Relaxed structures from a DFT study of the gas-phase protolysis TiF4 + CH3CH2OH → Ti(CH3CH2O)F3 + HF

They can include metastable forms and fragments. Learned potentials proposed many of the starting structures.

A free molecule (2 C, 3 F, 5 H, 1 O and 1 Ti atoms, singlet), relaxed in ωB97X-D3(BJ):
12
pbc="F F F"
Ti -0.246 -1.282 1.477
C -0.343 1.219 -0.952
H -1.289 0.683 -1.129
H -0.207 1.957 -1.758
H -0.421 1.764 0.002
C 0.827 0.251 -0.925
H 1.778 0.777 -0.739
H 0.92 -0.292 -1.88
O 0.667 -0.719 0.102
F -1.953 -1.336 1.044
F -0.054 -0.14 2.804
F 0.32 -2.881 1.953

The reactants' complex (2 C, 4 F, 6 H, 1 O and 1 Ti atoms, singlet), relaxed in ωB97X-D3(BJ):
14
pbc="F F F"
Ti 1.069 -1.863 0.829
F 1.59 -3.43 1.423
F 2.633 -1.03 0.883
F -0.207 -1.524 1.998
F 0.485 -2.328 -0.771
C -1.023 1.95 -0.572
H -2.009 2.124 -1.03
H -0.27 2.458 -1.198
H -1.016 2.409 0.427
C -0.751 0.461 -0.485
H -1.49 -0.044 0.152
H -0.765 -0.021 -1.476
O 0.519 0.197 0.147
H 1.235 0.641 -0.327
